Calculated properties

## GeSe, two-dimensional structure, in-plane strain: +0.5%, biaxial
HSE06 results
calculated lowest direct bandgap: 3.273 eV

## AlTaO$_{4}$ [P$\bar{4}$m2, #115]
r2SCANh results
calculated lowest direct bandgap: 4.235 eV

## AlB3N3P [Pmm2], at 4.5 GPa
GW (G0W0@PBEsol) results
calculated band-gap energy: 1.80 eV

## NaLiSb$_{2}$Se$_{4}$ [Pmm2, #25], +2% uniaxial deformation along [001]
PBE results
E$_{strained}$ − E$_{unstrained}$: 0.765 meV per atom
uniaxial tensile stress (negative in compression): 0.464 GPa